Computed values

We ran rev-vdW-DF2 on MoOCl4 adsorbed on Si-terminated Mo3Si(110) precovered with 5.9 CH3 per nm² (1.35 nm² cell) (remark: the layer rearranges into a higher form than its reference, and a lower one may exist) and found that its minimum adsorbate–surface Mo–Si distance is 2.46 Å, its shortest Mo_ads–Mo_surf distance is 3.33 Å, its minimum adsorbate–surface Cl–Mo distance is 2.41 Å, its longest Mo-Cl bond length in the adsorbate is 2.67 Å and its d_Mo–O of the adsorbed species is 1.68 Å.